Simulation summary

compound, symmetry, system, functional, cell length a [Å], cell length b [Å], length of lattice vector c [Å], density ρ [g/cm3], average nearest-neighbor distance [Å], minimum distance from Ni to its nearest neighbors [Å]
Fe4Co3Ni, "Pmm2, orthorhombic", under biaxial strain of +1% in the (010) plane, GGA-PBEsol, 2.500, 8.167, 4.292, 8.695, 2.456, 2.443